Simulation summary

Formula & Symmetry & System & Method & Remark & Result \\
\hline
tetragonal WCrN & P4/nmm & - & LDA (VWN) & - & D(E) averaged from about 0.2 eV below to about 0.2 eV above E$_{F}$ 0.523 states/eV per atom \\
MgCu2SiS2Se2 & Fmm2 & - & DFT-LDA & - & volume per atom 19.5 Å³/atom \\
hexagonal Ti$_{6}$Ga$_{2}$As & P$\bar{6}$2m & - & DFT (PBEsol) & - & computed band-gap energy 0.00 eV \\
rhombohedral CrSbF$_{6}$ & R$\bar{3}$ & +3% [1$\bar{1}$00]/[0001] shear strain & DD-r2SCANH & - & magnetic moment per atom 0.38 Bohr magnetons per atom \\
V2Zn5Fe & C222 & on the lattice of V2AlZn5 & DFT-LDA & doubtful & D(E) averaged from about 0.2 eV below to about 0.2 eV above E$_{F}$ 0.925 states/eV per atom; degree of spin polarisation around E$_{F}$ -18.78 %; largest single-site spin moment (m$_{max}$) 2.091 μ_B \\
monoclinic BaSrSnTe$_{3}$ & C2/m & - & HISS & - & computed band-gap energy 2.11 eV \\
tetragonal La$_{2}$NiAs$_{2}$ & I4/mmm & - & MACE-MPA-0 (machine-learned potential) & - & frequency of the lowest Γ-point optical mode (negative values denote imaginary frequencies) 43.53 cm^-1 \\
tetragonal ordered Cs$_{0.5}$K$_{0.25}$Rb$_{0.25}$CaSb & I4mm & -1.5% [100] uniaxial strain, lateral dimensions fixed & DFT (PBEsol) & without LO-TO splitting & ω$_{max}$(Γ) 227 cm^-1 \\